According to DFT-PBEsol, HfCu₂Al (P6₃/mmc, #194) has an elastic stiffness constant C33 of 271.2 GPa, an elastic stiffness constant C44 of 77.95 GPa, a VRH Poisson's ratio of 0.268, an aggregate compressional wave velocity V_P of 5.212 km/s, a transverse acoustic velocity v_T in polycrystalline form of 2.933 km/s and a θ_D^el of 396.0 K.

According to DFT-PBEsol, KBaBi (P63/mmc) has a formation enthalpy of -0.76 eV per atom.

According to hybrid DFT (HSE06), Ca₃SbBr₃ (Pm3̄m, #221) has a computed largest gap near E_F of 2.495 eV and a computed electronic gap between occupied and empty levels of 2.495 eV.

At the DFT (r2SCAN) level, the RaPo(001) surface (Fm3̄m, #225) (film 14.6 angstroms in thickness) shows an ionization potential (IP) of 4.31 eV.